Calculated properties

* tetragonal Cl7Cs3SnSr(100) surface (I4mm, #107): r2SCAN+rVV10 surface energy σ 0.19 J/m2
* cubic IrSc3(110) surface (Pm-3m, #221), alt. termination: PBE (remark: perhaps lowered by a distortion) surface energy σ 1.23 J/m2
* B2 HfPt(110) surface: r²SCAN surface energy σ 1.47 J/m2
* B2 LaMg (Pm-3m), (211) surface: PBE surface energy σ 0.88 J/m2
* orthorhombic FHMg(011) surface (Pmn2_1, #31): r2SCAN+rVV10 surface energy σ 0.75 J/m2
* tetragonal Cl2Tl(101) surface (I4_1/a, #88): r2SCAN+rVV10 surface energy σ 0.18 J/m2
* cubic F2Pb(331) surface: r²SCAN surface energy σ 0.28 J/m2
* tetragonal AlGeLa(112) surface (I4_1md, #109): PBE surface energy σ 0.84 J/m2
* monoclinic CuNb3Ru2Sn3(110) surface (Cc, #9): r²SCAN (remark: may be polar) surface energy σ 1.86 J/m2
* hexagonal Ba3Cl2MgS3(10-10) surface (P6_3/mcm, #193): r2SCAN+rVV10 surface energy σ 0.54 J/m2
* orthorhombic AcB2Ir2(010) surface (Fddd, #70): PBE surface energy σ 1.30 J/m2
* monoclinic Ba2Cl2O2(001) surface (C2/m, #12): vdW-DF-cx surface energy σ 0.11 J/m2
* cubic RuY(211) surface (Pm-3m, #221): PBE surface energy σ 1.61 J/m2
* cubic BiLi2Pd(210) surface (F-43m, #216): r2SCAN+rVV10 surface energy σ 0.91 J/m2
* orthorhombic GeRhSr(201) surface (Pnma, #62): r²SCAN surface energy σ 0.76 J/m2
* tetragonal BaO6Ta2(001) surface (P4/mmm, #123), alt. termination: r2SCAN+rVV10 (remark: may be polar) surface energy σ 1.38 J/m2
* rhombohedral Pd3Te2(11-23) surface (R32, #155): r²SCAN surface energy σ 0.67 J/m2
* monoclinic CsF2Tl(110) surface (P2_1/m, #11): r2SCAN+rVV10 surface energy σ 0.23 J/m2
* beta-HNiZr(021) surface (Cmcm, #63), ISPIN = 1: r2SCAN+rVV10 surface energy σ 1.97 J/m2
* Hf2Se (P-3m1), (01-11) surface: r2SCAN+rVV10 surface energy σ 1.47 J/m2
* rhombohedral CoKS2(10-14) surface (R-3m, #166), ISPIN = 1: r2SCAN+rVV10 surface energy σ 0.51 J/m2
* orthorhombic Ag2Ca(010) surface (Imma, #74): r²SCAN surface energy σ 0.84 J/m2
* tetragonal PSeZr(001) surface (P4/nmm, #129): r2SCAN+rVV10 surface energy σ 0.22 J/m2
* orthorhombic HN3Si2(110) surface (Cmc2_1, #36): r2SCAN+rVV10 surface energy σ 1.99 J/m2